{"compound": "CaTa2B6", "space_group": "P6/mmm", "method": "DFT-PBE", "density [g/cm³]": 8.84, "energy above competing phases [meV/atom]": 35, "cohesive energy [eV/atom]": 6.75, "states at Fermi level [per eV per atom]": 0.12}
{"compound": "chromium technetium chloride CrTcCl6", "space_group": "R3", "method": "r2SCAN+U", "density [g/cm³]": 3.11, "energy above competing phases [meV/atom]": 18}
{"compound": "manganese iron cobalt boride Mn11Fe8CoB19", "space_group": "P1", "method": "DFT (r2SCAN)", "density [g/cm³]": 6.72, "cohesive energy [eV/atom]": 5.36, "states at Fermi level [per eV per atom]": 0.391}
{"compound": "HgSe (mercury selenide)", "space_group": "I4", "system": "spin-unpolarized", "method": "DFT (r2SCAN)", "density [g/cm³]": 5.99, "cohesive energy [eV/atom]": 1.68, "experiment": "HgSe (F-43m): cohesive energy = 344 kJ/mol (heats of formation); HgSe (zincblende, F-43m): density = 8.27 g/cm³"}
{"compound": "sodium bismuth ruthenium oxide Na2BiRuO6", "space_group": "R-3", "method": "DFT (r2SCAN)", "density [g/cm³]": 5.70, "cohesive energy [eV/atom]": 4.09}
{"compound": "intermetallic Co6PdPt", "space_group": "P-6m2", "method": "DFT (r2SCAN)", "density [g/cm³]": 11.39, "energy above competing phases [meV/atom]": 8, "cohesive energy [eV/atom]": 4.82, "states at Fermi level [per eV per atom]": 0.44}
{"compound": "barium cobalt titanium oxide Ba4CoTi3O11", "space_group": "I4mm", "method": "DFT (r2SCAN)", "density [g/cm³]": 5.93, "energy above competing phases [meV/atom]": 53, "cohesive energy [eV/atom]": 6.14}
{"compound": "intermetallic Yb7Au3", "space_group": "P6_3mc", "method": "DFT (r2SCAN)", "density [g/cm³]": 10.53, "energy above competing phases [meV/atom]": -1, "cohesive energy [eV/atom]": 3.10, "states at Fermi level [per eV per atom]": 0.84}
{"compound": "CuZn2GaSe4", "space_group": "Pmn21", "method": "r2SCAN+rVV10", "density [g/cm³]": 5.47, "cohesive energy [eV/atom]": 3.35}
{"compound": "Lu2Ni3Si", "space_group": "P63/mmc", "method": "DFT (r2SCAN)", "density [g/cm³]": 10.47, "energy above competing phases [meV/atom]": -7, "cohesive energy [eV/atom]": 5.22, "states at Fermi level [per eV per atom]": 0.42}
{"compound": "Na2BF3(BF4)2", "space_group": "P1", "method": "DFT (r2SCAN)", "density [g/cm³]": 2.31, "energy above competing phases [meV/atom]": 19, "cohesive energy [eV/atom]": 5.01}
{"compound": "Cu3Se2", "space_group": "P-421m", "method": "DFT-PBE", "density [g/cm³]": 6.49, "energy above competing phases [meV/atom]": -26, "cohesive energy [eV/atom]": 3.29, "states at Fermi level [per eV per atom]": 1.14, "experiment": "density = 6.604 g/cm³ (umangite, X-ray density)"}
{"compound": "Ag2RuSbO6", "space_group": "R-3", "method": "DFT (r2SCAN)", "density [g/cm³]": 6.69, "energy above competing phases [meV/atom]": 10, "cohesive energy [eV/atom]": 4.11}
{"compound": "SrLaVTcO6", "space_group": "P2_1", "method": "DFT (r2SCAN)", "density [g/cm³]": 6.43, "cohesive energy [eV/atom]": 6.24}
{"compound": "hafnium tantalum boride HfTa2B7", "space_group": "P2/m", "method": "DFT (r2SCAN)", "density [g/cm³]": 10.65, "cohesive energy [eV/atom]": 7.31, "states at Fermi level [per eV per atom]": 0.11}
{"compound": "copper manganese tungsten telluride CuMnWTe4", "space_group": "P-42c", "method": "DFT (r2SCAN)", "density [g/cm³]": 6.30, "energy above competing phases [meV/atom]": 117, "cohesive energy [eV/atom]": 3.58}
{"compound": "CuNi3O4", "space_group": "Cmmm", "method": "r2SCAN+U", "density [g/cm³]": 6.79, "energy above competing phases [meV/atom]": 45}
{"compound": "Ba2BeAs2", "space_group": "Cmce", "method": "DFT (r2SCAN)", "density [g/cm³]": 4.39, "energy above competing phases [meV/atom]": 38, "cohesive energy [eV/atom]": 3.78}
{"compound": "sodium molybdenum rhenium oxide NaMoReO6", "space_group": "F-43m", "method": "DFT-PBE", "density [g/cm³]": 5.90, "energy above competing phases [meV/atom]": 26, "cohesive energy [eV/atom]": 5.64, "states at Fermi level [per eV per atom]": 0.22}
{"compound": "BaHgPb", "space_group": "P63mc", "method": "DFT (r2SCAN)", "density [g/cm³]": 8.81, "energy above competing phases [meV/atom]": -11, "cohesive energy [eV/atom]": 2.42, "states at Fermi level [per eV per atom]": 0.09}
{"compound": "rubidium manganese arsenide RbMn4As3", "space_group": "R3m", "method": "r2SCAN+rVV10", "density [g/cm³]": 4.84, "cohesive energy [eV/atom]": 3.47}
{"compound": "barium gadolinium cobalt oxide BaGdCo2O5", "space_group": "P4/mmm", "method": "DFT (r2SCAN)", "density [g/cm³]": 7.17, "energy above competing phases [meV/atom]": 22, "cohesive energy [eV/atom]": 5.62, "states at Fermi level [per eV per atom]": 0.31}
{"compound": "potassium iron oxide KFeO3", "space_group": "P4mm", "method": "DFT (r2SCAN)", "density [g/cm³]": 3.70, "cohesive energy [eV/atom]": 4.19, "states at Fermi level [per eV per atom]": 0.13}
{"compound": "HgF2 (mercuric fluoride)", "space_group": "P-3m1", "method": "r2SCAN+D4", "density [g/cm³]": 9.10, "energy above competing phases [meV/atom]": 97}